Calculated properties

r²SCAN run on Ir₂ZnAl (space group #123) finished: ab-plane electron-phonon resistivity at 300 K = 2.715 uOhm cm, phonon contribution to the c-axis resistivity at 300 K = 3.187 uOhm cm, electron-phonon coupling constant λ = 0.122, 300 K electron mean free path = 39.90 nm